Calculated properties

[GGA-PBEsol] rhombohedral LiFeC2O6 (space group R-3) (remark: not the ground state): largest spin moment on one atom = 3.947 μB
[r²SCAN+SOC] BaLa5Sb6 (space group C2/m): density of states within about 0.4 eV of the Fermi level = 0.433 states/eV per atom
[GGA-PBEsol] cubic AuAg3In8 (space group Pm-3m) (remark: without LO-TO splitting): highest zone-center phonon frequency = 153 cm-1
[r²SCAN+SOC] monoclinic HgZn2Te3 (space group Cc): mean electron effective mass = 0.06 m_e
[GGA-PBEsol] tetragonal TiV2Co9 (space group P4/mmm), neutral Vac_Co defect (site 1 of 4), 48-atom supercell, elemental reference states: formation energy = 2.17 eV
[MACE-MPA-0 (machine-learned potential)] NbCo2Te3 (space group P21/m), sheet, 1 layer (remark: doubtful: it includes the strain energy of another functional's geometry): formation energy = -0.30 eV/atom
[mBEEF] rhombohedral Na2ScTlCl6 (space group R3): calculated widest gap near the Fermi level = 3.994 eV, calculated gap between filled and empty levels = 3.994 eV
[r²SCAN] WIrRh, (010) film, about 9 Å thick (on the ordered crystal's own axes): density of states within about 0.2 eV of the Fermi level = 1.044 states/eV per atom
[DFT-LDA] monoclinic MgGa2GeO6 (space group C2/c), (010) face, film thickness 10.4 Å: ionization energy = 7.77 eV
[SevenNet-0 (machine-learned potential)] triclinic Hf3Ta2NbC6 (space group P-1), neutral O_i defect, 24-atom supercell, elemental reference states: formation energy = 0.17 eV
[HSE] monoclinic Pb7S4Se3 (space group C2/m), neutral V_S defect (site 2 of 2), 42-atom supercell: mean outward shift of the defect site's first shell of neighbours = -0.061 Å, largest shift of a host atom = 0.083 Å
[PBEsol+DMFT] A15 Ta3Au, substitutional vanadium impurity at the Au site, 25% V substitution: largest lasting moment of a d shell in the paramagnet = 0.206 μB, largest instantaneous moment of a d shell = 1.837 μB
[r²SCAN+rVV10] LaNiAl4Ge2 (space group R-3m): formation energy = -0.57 eV/atom
[GGA-PBEsol] tetragonal La4YSn3 (space group I4/mcm), (101) face, film thickness 13.9 Å: density of states within about 0.2 eV of the Fermi level = 1.171 states/eV per atom
[r²SCAN] trigonal WTi2O6 (space group P-31m), (10-10) face, film thickness 8.6 Å: surface energy = 1.48 J/m2
[HSE] monoclinic NaMnO4 (sodium permanganate) (space group P2_1/c): calculated widest gap near the Fermi level = 3.441 eV, calculated gap between filled and empty levels = 3.441 eV
[PET-OMAD-S+D3(BJ) (machine-learned potential)] tetragonal Sc4Rh5In (space group P4/mmm), (110) face, film thickness 9.1 Å: surface energy = 2.34 J/m2
[HSE] cubic Zr3Zn3N (space group Fd-3m), Al_Zn defect (12-fold site), 1 out of 12: density of states within about 0.4 eV of the Fermi level = 0.502 states/eV per atom
[OFR2] Ag8Zn2Ga, (001)-oriented film, approximately 12 Å thick, indexed in the ordered unit cell, with Au on the outermost Ag sites: calculated band gap = 0.00 eV
[HSE12s] trigonal Fe2Te (space group P-3m1), freestanding sheet, 2 layers thick (remark: doubtful: this k-mesh is coarse for a metal): work function = 4.07 eV
[vdW-DF-cx] Pd2S3 (space group Pmmn), sheet, 2 layers (remark: doubtful: the gap is so narrow that the bands may be crossed or inverted): calculated band gap = 0.07 eV
[N12-SX] orthorhombic Zn2AlNO2 (space group Cmc2_1), (100) face, film thickness 9.5 Å: ionization energy = 6.28 eV
[HSE] orthorhombic SrCaAuAl (space group Amm2), neutral Al_Sr defect, 24-atom supercell: density of states within about 0.4 eV of the Fermi level = 0.530 states/eV per atom
[SCAN+rVV10] trigonal ScAgTe2 (space group P-3m1): volume = 25.8 Å³/atom
[DFT-LDA] trigonal Cd8S3Se5 (space group P3m1), neutral V_S defect (site 3 of 3), 48-atom supercell, elemental reference states (remark: doubtful: it includes the strain energy of another functional's geometry): formation energy = 3.29 eV
[HSE12s] La8P3NTe4 (space group R-3m), neutral La vacancy (next to 3 P and 3 Te), 32-atom cell: density of states within about 0.4 eV of the Fermi level = 0.295 states/eV per atom
[HSE] trigonal ZrRh3Zn2 (space group P-3m1), (10-10) face, film thickness 3.8 Å: calculated band gap = 0.00 eV
[HSE] tetragonal LiSrBi (space group P4/nmm), (100) face, film thickness 9.6 Å: calculated smallest direct gap = 0.740 eV
[GGA-PBEsol] BaRu2As2, (101)-oriented film, approximately 8 Å thick, indexed in the ordered unit cell, with P on the outermost As sites: work function = 4.06 eV
[HSE] tetragonal Hf5RuZn4 (space group P4/mmm), Y_Hf defect (site 3 of 3), 4% Y substitution: calculated gap between filled and empty levels = 0.000 eV
[r²SCAN] orthorhombic PtSiSb (space group Pbca), neutral Sb_Pt defect, 24-atom supercell: calculated gap between filled and empty levels = 0.000 eV
[PBEsol+DMFT] Fe2Ru4MgGa (space group P4/mmm): calculated band gap = 0.00 eV